First-principles data

EuPO$_4$ (P2$_1$/c, #14), V$_{\mathrm{O}}^{0}$ center (site 2 of 4), 24-atom host supercell by HSE (remark: doubtful: the run may have ended in a false, metastable or unconverged electronic or spin state) → density of states within about 0.4 eV of the Fermi level 0.232 states/eV per atom, largest spin moment on one atom 6.306 μB
Y$_6$GaBi$_2$ (P-62m, #189) by HSE → density of states within about 0.4 eV of the Fermi level 0.996 states/eV per atom
D022 TaPd$_3$ by HISS → density of states within about 0.4 eV of the Fermi level 0.259 states/eV per atom
Rh$_3$CuAl$_4$ (Pmmm, #47), Rh$_{\mathrm{Al}}^{0}$ center (next to 8 Rh), 32-atom host supercell by HISS → density of states within about 0.4 eV of the Fermi level 0.331 states/eV per atom